First-principles data

wurtzite gallium nitride, complex formed by iron on the gallium site and a gallium-site vacancy, charge -3, spin 5/2, about C1 symmetry, nucleus: Ga with 4 N at 1.92 to 1.96 Å, 3.2 Å from the atom with the most spin, the lower in isotropic coupling's size of 2 such by DD-PBE0 on HSE06 geometries → ⁶⁹Ga quadrupole coupling constant -8.31 MHz, net unpaired spin inside the atomic Voronoi polyhedron 0.009 electrons